First-principles data

Compound & Symmetry & System & Functional & Remark & Result & measured \\
\hline
MgZr$_3$Fe$_8$ & R3m & - & r2SCAN & - & maximum magnetic moment on an individual atom 2.50 μB; magnetic polarization J 0.96 T; spin polarization ratio at the Fermi energy (absolute value) 7 %; energy of the lowest non-ferromagnetic order relative to the ferromagnetic state 31 meV per magnetic atom & - \\
AgIn$_3$As$_2$S$_2$ & P$\bar{4}$m2 & - & AFQMC on cohesion (against r2SCAN) & - & AFQMC correction to the cohesive energy 0.08 eV/atom & - \\
Ca2Au17 & R-3m & (11-20) surface & r2SCAN & - & surface energy γ 0.85 J/m^2 & - \\
ordered CdSe$_{0.75}$S$_{0.25}$ & Pmn2$_1$ & (010)-oriented surface & r2SCAN+rVV10 & - & surface energy γ 0.45 J/m^2 & - \\
Y$_3$In$_5$O$_{12}$ & Ia$\bar{3}$d & - & r2SCAN & - & bulk modulus 141 GPa & - \\
CrZrN2 & Pnma & u: 5.7, j: 0.53, double counting: following, bands: pbesol, kelvin: 600 & PBEsol+DMFT at 600 K with U = 5.7 eV and J = 0.53 eV, paramagnetic & - & DMFT bandgap E$_g$ in the PM phase 0.0 eV; DMFT mass enhancement 1.68; Sommerfeld coefficient γ per formula unit from DMFT 7.5 mJ/(mol K²); maximum persistent local moment μ$_{loc}$ (one Cartesian component, paramagnetic DMFT) 0.71 μB; largest DMFT instantaneous local moment m$_{inst}$ along the spin quantisation axis 2.00 μB & - \\
Zr$_3$Cu$_3$O & Fd$\bar{3}$m & - & r2SCAN & - & ΔH$_f$ -0.92 eV/atom & - \\
cubic pyrochlore scandium pyrogermanate & - & - & HSE06 & - & calculated bandgap energy 5.61 eV & - \\
Cu$_2$InBS$_4$ & I$\bar{4}$ & - & AFQMC on the volume (with the RPA's size correction) & - & bulk modulus from auxiliary-field quantum Monte Carlo 97.4 GPa; AFQMC equilibrium volume 17.42 Å3/atom; auxiliary-field quantum Monte Carlo correction to the volume -0.2 % & - \\
Ca$_4$ZrN$_4$ & P$\bar{1}$ & (100)-oriented surface & r2SCAN & - & surface energy γ 1.16 J/m^2 & - \\
Ca$_2$Mg(BO$_3$)$_2$ & C2/m & - & derived from r2SCAN and from AFQMC on cohesion (with the RPA's size correction) & - & AFQMC cohesive energy density 0.597 eV/Å³ & - \\
ferrous pyrophosphate (Fe$_2$P$_2$O$_7$) & P$\bar{1}$ & - & the RPA on the spins' coupling (on r2SCAN+U's orbitals) & too small to rank the orders & RPA energy difference ΔE = E(AFM) − E(FM) -1 meV per magnetic atom & - \\
Ni$_3$Cu$_2$Ga & P4/mmm & - & r2SCAN & - & mass density 9.24 g/cc; signed distance to the hull of all other phases (positive above) 45 meV/atom; crystal binding energy relative to isolated atoms 4.24 eV/atom; total DOS at the Fermi energy 0.57 per eV per atom & - \\
La12Co6Cu & Im-3 & - & r2SCAN & the magnetic order is undecided & magnetic moment per atom 0.04 μ_B/atom & - \\
LaMoO$_3$ & Pnma & - & HSE06 & - & ΔH$_f$ -2.67 eV/atom & - \\
Bi$_3$SbS$_6$ & P2$_1$/m & - & r2SCAN+rVV10 & - & mass density 6.02 g/cc; signed distance to the hull of all other phases (positive above) 32 meV/atom; crystal binding energy relative to isolated atoms 3.28 eV/atom & - \\
LaPt$_3$Si & P4mm & - & r2SCAN & - & bulk modulus 156 GPa & - \\
NiVO$_4$ & Cmcm & - & HSE06 & - & maximum magnetic moment on an individual atom 0.85 μB; magnetic polarization J 0.18 T; energy of the lowest non-ferromagnetic order relative to the ferromagnetic state 1 meV per magnetic atom & - \\
Mn$_5$Co$_3$ & Im$\bar{3}$m & - & r2SCAN & - & cell volume per atom 12.2 Å3/atom & - \\
Ti4Mn3Pt & Pmmm & (111) surface & r2SCAN & - & work function 3.69 eV & - \\
ScSbTe$_3$ & Pnma & - & HSE06 & - & calculated minimum direct band gap 1.21 eV & - \\
wurtzite GaAs & P63mc & - & G0W0@HSE06 & - & smallest direct quasiparticle gap from G0W0 on top of HSE06 1.64 eV; minimum direct gap minus fundamental gap (G0W0 on HSE06) 0.00 eV & GaAs (cubic, F-43m): band gap 1.35 eV \\
Ba3ZnO4 & Pnma & (101) surface & r2SCAN & - & surface energy γ 0.63 J/m^2 & - \\
SmRhSn & P$\bar{6}$2m & - & r2SCAN & - & mass density 9.50 g/cc; signed distance to the hull of all other phases (positive above) -76 meV/atom; total DOS at the Fermi energy 0.80 per eV per atom & - \\